Simulation summary

At the transition-state theory on HSE06-D3(BJ)//r2SCAN+rVV10 level, the reaction O-H* + Ta(NtBu)(NMe2)3 → O-Ta(NHtBu)(NMe2)3* (Ta(NtBu)(NMe2)3 = (tert-butylimido)tris(dimethylamido)tantalum) at a full inhibitor layer of (dimethylamino)trimethylsilane (bound by SiMe3(NMe2) + H* → SiC3H9* + C2H7N; 2.8 per nm²) on a-SiO2 with an OH site density of 4.1 sites/nm² (supercell area 1.45 nm², p_gas = 10 Pa) (remark: not checked against measurements; one patch of a glass that a learned potential made; the slab has a lower form; with estimated vibrations) shows a log10 of the rate constant from the adsorbed state in s⁻¹ at 250 °C of -13.7.
According to transition-state theory on optB88-vdW//r2SCAN+rVV10, the reaction O-[C3H9Si]* + ZnEt2 → O-ZnEt* + [C3H9Si]Et (ZnEt2 = diethylzinc) at a full inhibitor layer of (dimethylamino)trimethylsilane (bound by SiMe3(NMe2) + H* → SiC3H9* + C2H7N; 2.5 per nm²), less one molecule per cell, on a-HfO2 with an OH site density of 6.7 sites/nm² (supercell area 1.19 nm², p_gas = 10 Pa) (remark: not checked against measurements; one patch of a glass that a learned potential made; with estimated vibrations) has a log10 of the rate constant from the adsorbed state in s⁻¹ at 250 °C of -8.4.
According to transition-state theory on optB88-vdW//r2SCAN+rVV10, the reaction [C4H9S]* + Mo(NMe2)4 → NMe2* + [C4H9S]Mo(NMe2)3 (Mo(NMe2)4 = tetrakis(dimethylamido)molybdenum) at a full inhibitor layer of butanethiol (bound by BuSH → C4H9S* + ½ H2; 6.1 per nm²), less one molecule per cell, on bare W(110) (1.48 nm² cell, gas at 10 Pa) (remark: not checked against measurements; from a constrained structure, not a true saddle; the reference layer relaxed to a lower form; with estimated vibrations) has a log10 of the rate constant from the adsorbed state in s⁻¹ at 250 °C of -46.7.
At the transition-state theory on rev-vdW-DF2//r2SCAN+rVV10 level, the reaction [C8H17O3P]H* + Ru(EtCp)2 → [C8H17O3P]Ru(EtCp)* + EtCpH (Ru(EtCp)2 = bis(ethylcyclopentadienyl)ruthenium) at a full inhibitor layer of octylphosphonic acid (bound by OctPO3H2 → PC8H18O3* + ½ H2; 5.4 per nm²) on bare Cu(111) (1.48 nm² cell, gas at 10 Pa) (remark: not checked against measurements; from a constrained structure, not a true saddle; with estimated vibrations) shows a log10 of the rate constant from the adsorbed state in s⁻¹ at 250 °C of -95.4.